Calculated properties

Compound & Symmetry & Theory & Remark & Energy of formation [eV/atom] \\
\hline
Sn5C4Ge & Cm, monoclinic & SG4 & doubtful: it includes the strain energy of another functional's geometry & 0.73 \\